When gaseous GeH3(OtBu) (name: (tert-butoxy)germane) is calculated with ωB97M-V without VV10//ωB97X-D3(BJ), the dipole moment μ is 1.17 D. When a free pair of neutral chlorine and selenium atoms (projectile: Cl, target: Se at rest, energy: lab frame, scattering: classical, potential: repulsive part, state: lowest found) is calculated with scalar-relativistic r2SCAN (remark: not checked against measurements), the Sn at 145 eV is 234 eV Å², the Sn at 435 eV is 411 eV Å², the Sn at 1449 eV is 671 eV Å² and the Sn at 4347 eV is 966 eV Å². When an In atom (bonded to 6 O; 3.69 Å from the defect) at an O vacancy holding two H (charge +2; as one H on metal and a hydroxyl; the missing O was bonded to 3 In; nearest metals In at 1.8 Å, In at 2.2 Å, In at 2.3 Å, In at 3.7 Å and In at 3.7 Å) in amorphous indium gallium oxide with an atomic In:Ga ratio of 3:1 is calculated with LAK on r2SCAN geometries (remark: such values missed their lab check, which had only other elements; a learned potential made the glass), the ¹¹⁵In nuclear quadrupole coupling constant (C_Q) is -253 MHz. When a free-standing (101) film of 8 cation layers cut from polar orthorhombic (Pca21) Hf0.5Zr0.5O2 (polar axis c, Hf and Zr in alternate planes, with 1 × (F⁻ added on the positive face and H⁺ added on the negative face) per 37 Å² cell) is calculated with one-shot HSE06 on r2SCAN+rVV10 orbitals and geometries (remark: not checked against measurements; sensitive to the arrangement of H; the k-mesh can miss a band edge), the ionization energy I at the face with positive polarization charge is 7.66 eV, the IE of the P⁻ face is 6.82 eV, the EA (positive polar face) is 2.17 eV, the electron affinity (negative polarization face) is 1.32 eV and the calculated VBM–CBM gap (counting any surface states) is 5.5 eV. When the gas-phase transition state leading from Pt(PF₃)₃ and H₂ to the oxidative-addition product PtH₂(PF₃)₃ (step 2 of 2 along the singlet reaction coordinate) is calculated with ωB97X-D3(BJ), the breaking H–H bond length is 1.39 Å, the MBO of the breaking H–H bond is 0.30, the Pt–H distance for the shorter bond formed in the reaction is 1.62 Å, the platinum–hydrogen Mayer bond order for the shorter bond formed during the reaction is 0.62, the r(Pt–H) for the longer of the bonds formed in the reaction is 1.64 Å and the platinum–hydrogen Mayer bond order for the longer bond formed during the reaction is 0.62. We ran r2SCAN+rVV10 on polar orthorhombic (Pca21) ZrO2 with Sr on 3.12% of the cation sites and compensating vacancies on 1.56% of the O sites ((001) film at +2% biaxial strain, one quasi-random Zr31SrO63 cell) and found that its theoretical density is 5.797 g/cm3 and its effective polar phonon wavenumber is 279 cm⁻¹. When the reaction O-[C6H15Si]* + HfCp(NMe2)3 → O-Hf(C5H5)(NMe2)2* + [C6H15Si]NMe2 (HfCp(NMe2)3 = (cyclopentadienyl)tris(dimethylamido)hafnium) at a full inhibitor layer of butyl(dimethylamino)dimethylsilane (bound by SiMe2(nBu)(NMe2) + H* → SiC6H15* + C2H7N; 2.1 per nm²) on amorphous SiO2 with 4.1 OH per nm² (1.45 nm² cell, gas at 10 Pa) is calculated with transition-state theory on HSE06-D3(BJ)//r2SCAN+rVV10 (remark: not checked against measurements; a higher saddle may lie on the way; from a constrained structure, not a true saddle; one patch of a glass that a learned potential made; the slab has a lower form; with estimated vibrations), the base-10 logarithm of the unimolecular rate constant from the adsorbed state in s⁻¹ at 250 °C is -19.7. When a Hf atom (in Cl3Hf; bonded to 3 Cl, and to 3 O of the surface) of the adsorbed product of the step O-H* + HfCl4 → O-HfCl3* + HCl on hydroxylated (0001) surface of α-Al₂O₃ with a bridging OH density of 15.3 nm⁻² (surface coverage 0.73 nm⁻²) is calculated with HSE06 ΔSCF on r2SCAN+rVV10 geometries (remark: its lab check passed, but had no case like this; its calibration, in a metal, may not carry over; the product may have lower forms; less sure for a transition metal in a compound), the hafnium 4f7/2 ionisation energy referred to the adsorbate-free surface's vacuum level after calibration against a single measured line is 21.08 eV. When the surface reaction NH₃(ads) + I(ads) → NH₂(ads) + HI(ads) on Mo(321) is calculated with harmonic transition-state theory on optB88-vdW//rev-vdW-DF2 (remark: the same calculation in rev-vdW-DF2 missed its lab check on barriers), the 200 °C forward rate constant per site at unit coverages, log10(k/s⁻¹) is -1.6, the 300 °C forward rate constant per site at unit coverages, log10(k/s⁻¹) is 0.8, the 400 °C forward rate constant per site at unit coverages, log10(k/s⁻¹) is 2.5 and the log10 of the reverse rate constant in s⁻¹ at 300 °C, per site at unit coverages is 10.4. We ran rev-vdW-DF2 on CH₃Cl adsorbed on the Ir (111) facet and found that its shortest Cl-Ir distance (adsorbate Cl, surface Ir) is 2.49 Å, its longest intra-adsorbate C-H bond length is 1.10 Å and its C-Cl bond length of the adsorbed species is 1.81 Å. We ran r²SCAN on an O atom (bonded to 3 In; 2.82 Å from the defect) at interstitial H (charge -1; as H on metal; nearest metals In at 1.9 Å, In at 2.2 Å, In at 2.5 Å, In at 3.4 Å and In at 3.6 Å) in amorphous In-Ga-Zn oxide (In:Ga:Zn = 10:1:1) (remark: not checked against measurements; a learned potential made the glass; usually not the lowest form at this charge; includes a lasting rearrangement of the glass; without the cell's charged background, about 0.2 eV higher per unit of positive charge; with the core hole its sign may differ) and found that its initial-state ΔBE(O 1s) vs. the O mean in the defect-free film is -0.73 eV and its initial-state O 1s core-level shift (CLS) from the same atom's binding energy in the pristine structure is 0.12 eV. When the reaction Zn* + 2 F* + CH4(g) → Zn vacancy + ZnF(CH3)(g) + HF(g) at a top Zn atom (originally bonded to 5 F) on ZnF₂(110) slab (periodic surface cell, 1.65 nm² in area) is calculated with r2SCAN+rVV10 (remark: this method missed its lab check on which materials etch), the ΔE_rxn per atom removed (overall reaction) is 4.65 eV.